{"compound": "H at an interstitial site in amorphous In-Ga oxide (In:Ga = 1:2 at. ratio)", "system": "S4 (180-atom structural model)", "method": "HSE06 (relaxed in HSE06)", "remark": "a learned potential made the glass; not checked against measurements; the RPA puts such levels lower in energy", "Ec − E(+1/-1) between the ground-state sites of the two charge states (q = -1: hydride only) [eV]": -0.77, "thermodynamic (+1/-1) level measured downwards from the conduction band minimum, with the site optimized separately for each charge state [eV]": -0.48}
{"compound": "N occupying the oxygen site in a-In2O3", "system": "at the oxygen site with four indium nearest neighbours at 2.12, 2.15, 2.17 and 2.47 Å prior to defect formation", "method": "DD-PBE0", "remark": "a learned potential made the glass; not checked against measurements, and a related check on crystals missed; one site in one model; includes a lasting rearrangement of the glass", "transition level ε(+/-) measured down from the CBM [eV]": 0.41, "transition level ε(+/-) measured from the VBM [eV]": 2.25}
{"compound": "H at an interstitial site in amorphous Ga-Zn oxide (Ga:Zn = 1:2 at. ratio)", "system": "S6 (156-atom structural model)", "method": "r²SCAN", "remark": "a learned potential made the glass; not checked against measurements; the RPA puts such levels lower in energy", "Ec − E(+1/-1) between the ground-state sites of the two charge states (q = -1: hydride only) [eV]": -0.40, "thermodynamic (+1/-1) level measured downwards from the conduction band minimum, with the site optimized separately for each charge state [eV]": -0.40}
{"compound": "N on O's site in amorphous InGaZnO4 of low density (5.53 g/cm³)", "system": "at an O site originally bonded to Ga at 1.86 Å, Zn at 1.94 Å, In at 2.32 Å, In at 2.40 Å", "method": "DD-PBE0", "remark": "a learned potential made the glass; not checked against measurements, and a related check on crystals missed; a single hole may be bound too weakly; one site in one model", "transition level ε(+/0) measured down from the CBM [eV]": 1.57, "transition level ε(0/-) measured down from the CBM [eV]": 1.52, "transition level ε(+/0) measured from the VBM [eV]": 2.15, "transition level ε(0/-) measured from the VBM [eV]": 2.19}